Simulation summary

alpha-CaH2, point defect Cu_i by r2SCAN with HSE06 band edges -> number of unpaired electrons in the +3 charge state 0.00, number of unpaired electrons in the +2 charge state 1, number of unpaired electrons in the +1 charge state 0.00, number of unpaired electrons in the -1 charge state 0.00
orthorhombic AlYSr2Te5 in #36, point defect V_Al, in the growth that favours it most by r2SCAN+rVV10 with HSE06 band edges -> formation energy at the VBM for charge state -3 4.31 eV
diamond-cubic Ge, interstitial sulfur diffusion, charge state 0 by RPA+ on HSE06's orbitals (remark: The program warned of gap_may_close) -> energy barrier for migration in three dimensions 1.51 eV
monoclinic K4B10O19H4 in #15, point defect N_O, site 8f at 0.17 0.49 0.03, in the growth that favours it most by r2SCAN with HSE06 band edges -> formation energy at the VBM for charge state +1 3.89 eV, formation energy at the VBM for charge state 0 3.86 eV, formation energy at the VBM for charge state -1 6.80 eV
Al0.25Hf0.75B2 in #191, random substitutional alloy by DFT (r2SCAN) -> energy of mixing 49.2 meV per atom, regular solution parameter Ω 0.787 eV per shared site, mass density 9.36 g/cm³, volume in excess of the Vegard's law prediction 0.9 %
monoclinic AgRb2As3Se6 in #14, point defect V_Ag by DD-RSH-CAM (remark: further charges may be stable) -> (0/1−) thermodynamic transition level above the valence band edge 0.82 eV, (0/1−) thermodynamic transition level below the conduction band edge 1.81 eV
CaCu5-type LaCu5 in P6/mmm, (10-11) surface, ending in half a plane of Cu over Cu and LaCu2 by DFT (r2SCAN) -> surface energy σ 1.37 J/m2
trigonal Ir2CaP2 in #154, point defect H_i by r2SCAN with HSE06 band edges (remark: further charges may be stable) -> (1+/1−) thermodynamic transition level above the valence band edge 0.70 eV, (1+/1−) thermodynamic transition level below the conduction band edge 0.02 eV
beta-Ga2O3 in C2/m, W on Ga's site, site 4i at 0.34 0 0.19 by DD-RSH-CAM -> emission FWHM at room temperature for electron capture in charge state +3 0.77 eV
In2MoO6 in P42/mnm, Mo vacancy by r2SCAN with HSE06 band edges (remark: further charges may be stable) -> (0/5−) thermodynamic transition level above the valence band edge 1.58 eV, (0/5−) thermodynamic transition level below the conduction band edge 0.74 eV, (5−/6−) thermodynamic transition level above the valence band edge 1.92 eV, (5−/6−) thermodynamic transition level below the conduction band edge 0.39 eV
orthorhombic TiSr2BaO5 in #71, (001) facet, top layer Sr, then 2 O, from the bulk band edges by hybrid DFT (HSE06) -> ionization potential (IP) 2.69 eV
triclinic C5H5CoN5O3 in #2, (010) facet, top layer N, then H, from the bulk band edges by hybrid DFT (HSE06) -> conduction band minimum below the vacuum level 4.25 eV